ZrO₂:(Mg,Mo) in the polar Pca2₁ phase, on 3.12% and 3.12% of cation sites respectively, no applied stress, one quasirandom Zr₃₀MgMoO₆₄ supercell, single-domain homogeneous reversal by way of the T phase (P4_2/nmc); r²SCAN+rVV10 (remark: not checked against measurements); barrier height for polarization switching: 28.0 meV per formula unit; total energy change on polarization reversal with the dopant configuration frozen: -1.7 meV per formula unit; spontaneous polarization P_s (half the switched charge along c): 52.6 μC/cm2
wurtzite GaN alloyed with Mg and Ge at 16.7% and 16.7% of the cation sites, respectively, zero stress, one Ga₃₂Mg₈Ge₈N₄₈ SQS supercell, best unconstrained minimum-energy path found for switching 48 f.u.; r2SCAN meta-GGA (remark: not checked against measurements); barrier height for polarization switching: 101.3 meV per formula unit